DFT results

## Cs2SrMgBr6 in Fm-3m
DFT-PBEsol results
E_f: -1.96 eV per atom

## Fe3Co2Ni3 in P3m1
optB86b-vdW results
remark: doubtful: it includes the strain energy of another functional's geometry
E_f: 0.04 eV per atom

## RbAg3Te2 in C2/m
DFT-r2SCAN results
E_f: -0.47 eV per atom

## Cd2Al8As7PS2 in Pm
DFT-r2SCAN results
E_f: -0.69 eV per atom

## NaAlSe2 in I4/mcm
DFT-HSE06 results
E_f: -1.16 eV per atom

## Sr3NbAl2O9 in P-3m1
MACE-MPA-0 (machine-learned potential) results
E_f: -2.99 eV per atom

## ordered HfSi0.75Ge0.25 in Pm-3m
DFT-r2SCAN results
E_f: -0.62 eV per atom

## Ru2Co3Ni5 in P3m1
N12 results
remark: doubtful: it includes the strain energy of another functional's geometry
E_f: 0.10 eV per atom